Simulation summary

r2SCAN predicts that TlInCdGeTe4 (I222) has a theoretical smallest direct gap of 0.354 eV. r2SCAN gives NaAu2As (Cmcm) a density of 9.226 g/cm³, a mean distance to the nearest neighbour of 2.584 Å, a lattice constant a of 4.717 Å, a lattice constant b of 9.863 Å, a lattice constant c of 7.611 Å and a mean distance from the Na site to its 16 nearest neighbours of 3.510 Å. HSE06 gives CuPTe3 (P42/mnm) (-1.5% biaxial strain in the (001) plane) a theoretical band gap of 0.00 eV. r2SCAN predicts that HfTa2VC3 (R3m) (-1% biaxial strain in the (0001) plane) has a volume of 12.0 Å³/atom.